Computed values

compound; symmetry; case; functional; remark; formation enthalpy [eV]
B1 Ba2 Pt6 Sb1; No. 166; neutral vacant platinum site (Va_Pt), supercell size: 30 atoms, reference: pure elements; r²SCAN+SOC; doubtful: it includes the strain energy of another functional's geometry; 0.60
Cd1 Hg5 S1 Te5; No. 8; neutral vacant mercury site (Va_Hg) (site 4 of 5), supercell size: 36 atoms, reference: pure elements; DFT-HSE06; doubtful: it includes the strain energy of another functional's geometry; 2.21
InGa2Te4; I-4; neutral Te vacancy, 35-atom cell, from the pure elements; DFT-PBEsol; -; -0.50
K3 O9 Pb1 Ta2; No. 164; neutral vacant potassium site (Va_K) (site 1 of 2), supercell size: 30 atoms, reference: pure elements; mBEEF; doubtful: it includes the strain energy of another functional's geometry; 5.04
Au3 Ga5 La2; No. 115; neutral lanthanum on the gallium site (La_Ga) (site 1 of 4), supercell size: 30 atoms, reference: pure elements; WC; doubtful: it includes the strain energy of another functional's geometry; -0.07
Pt4 Si4 Zr3; No. 71; neutral interstitial platinum (Ptᵢ), supercell size: 33 atoms, reference: pure elements; DFT-PBEsol; -; 2.34
elpasolite Cs₂NaBiF₆; -; neutral vacant fluorine site (Va_F), supercell size: 30 atoms, reference: pure elements; DFT-r2SCAN; -; 5.33
As6 Ga7 In1 P2; No. 35; neutral arsenic on the gallium site (As_Ga) (site 1 of 5), supercell size: 32 atoms, reference: pure elements; DFT-PBEsol; -; 2.08
Ca1 Pt1 Sr1; No. 216; neutral calcium on the strontium site (Ca_Sr), supercell size: 48 atoms, reference: pure elements; PET-OMat-S (machine-learned potential); -; -0.16
Al4 Ga1 In3 P8; No. 6; neutral vacant phosphorus site (Va_P) (site 2 of 8), supercell size: 32 atoms, reference: pure elements; DFT (LDA); doubtful: it includes the strain energy of another functional's geometry; 3.72
α-Y₂Si₂O₇; -; neutral vacant oxygen site (Va_O) (site 4 of 14), supercell size: 44 atoms, reference: pure elements; DFT (LDA); doubtful: it includes the strain energy of another functional's geometry; 6.33
Al2 Ga3 P2 Sb3; No. 160; neutral gallium on the aluminum site (Ga_Al) (next to 3 P and 1 Sb), supercell size: 30 atoms, reference: pure elements; DFT-PBEsol; -; 0.30
Br2 Cs2 I4 Nb1; No. 139; neutral interstitial bromine (Brᵢ), supercell size: 36 atoms, reference: pure elements; DFT (LDA); doubtful: it includes the strain energy of another functional's geometry; -0.81
HfIr6Si4; P-6m2; neutral Hf-on-Ir antisite (12-fold site), 33-atom cell, from the pure elements; DFT-HSE06; doubtful: it includes the strain energy of another functional's geometry; 2.07
Mg2 Si1 Te4; No. 121; neutral vacant magnesium site (Va_Mg), supercell size: 56 atoms, reference: pure elements; DFT-PBEsol; -; 3.30
Bi1 I6 Na2 Tl1; No. 146; neutral vacant sodium site (Va_Na) (site 2 of 2), supercell size: 30 atoms, reference: pure elements; DFT-r2SCAN; -; 3.55
Am1 Cl3; No. 176; neutral vacant chlorine site (Va_Cl), 24-atom cell, Cl-rich growth conditions; DFT-PBEsol; doubtful; 1.22
Re1 S5 Se1 Ta2; No. 8; neutral interstitial sulfur (Sᵢ), supercell size: 36 atoms, reference: pure elements; SCAN; doubtful: it includes the strain energy of another functional's geometry; 2.31
Hf5 N6 Nb1; No. 155; neutral niobium on the hafnium site (Nb_Hf) (site 2 of 2), supercell size: 48 atoms, reference: pure elements; DFT-HSE06; doubtful: it includes the strain energy of another functional's geometry; 1.32
Ag1 Mg1 Pd2; No. 123; neutral vacant silver site (Va_Ag), supercell size: 32 atoms, reference: pure elements; DFT-HSE06; doubtful: it includes the strain energy of another functional's geometry; 1.45
ZrSn4S4Se6; P3m1; neutral Zr-on-Sn antisite (site 3 of 4), 45-atom cell, from the pure elements; r²SCAN+D3(BJ); -; -2.73
Al1 Ga3 In3 Sb7; No. 8; neutral indium on the gallium site (In_Ga) (site 2 of 3), supercell size: 42 atoms, reference: pure elements; DFT-HSE06; doubtful: it includes the strain energy of another functional's geometry; -0.01
I6 Mg2 Mn1; -; neutral vacant manganese site (Va_Mn) in a sheet, supercell size: 36 atoms, reference: pure elements; DFT-r2SCAN; -; 4.12
Al1 In3 N4; No. 25; neutral lithium interstitial (Liᵢ), supercell size: 32 atoms, reference: pure elements; DFT-HSE06; doubtful: it includes the strain energy of another functional's geometry; 0.28
Al1 C4 Ta1 Ti6; No. 187; neutral hydrogen interstitial (Hᵢ), supercell size: 48 atoms, reference: pure elements; SG4; doubtful: it includes the strain energy of another functional's geometry; -0.79
As4 Ga7 P2 Sb1; No. 8; neutral phosphorus on the gallium site (P_Ga) (site 7 of 7), supercell size: 42 atoms, reference: pure elements; optB88-vdW; doubtful: it includes the strain energy of another functional's geometry; 2.40
Ge1 N4 Si2; No. 11; neutral vacant silicon site (Va_Si) (site 2 of 2), supercell size: 28 atoms, reference: pure elements; DFT-r2SCAN; -; 11.98
Al5 Ti4; No. 139; neutral titanium on the aluminum site (Ti_Al) (next to 8 Al and 4 Ti), 27-atom cell, Al-rich growth conditions; DFT-HSE06; doubtful: it includes the strain energy of another functional's geometry; 1.82
Mg4Sn3; Immm; neutral Sn interstitial, 35-atom cell, Mg-rich; DFT-r2SCAN; -; 1.68
Au2 Pd5 Sb1; No. 12; neutral gold on the palladium site (Au_Pd) (next to 4 Au, 6 Pd and 2 Sb), supercell size: 32 atoms, reference: pure elements; DFT-r2SCAN; -; 0.53
F2 O9 Pb2 Ti4; No. 12; neutral vacant titanium site (Va_Ti) (next to 1 F and 5 O), supercell size: 34 atoms, reference: pure elements; DFT-r2SCAN; -; 15.06
HgZn4S3Se2; Imm2; neutral Se-on-S antisite (site 3 of 3), 30-atom cell, from the pure elements; GAM; doubtful: it includes the strain energy of another functional's geometry; 0.33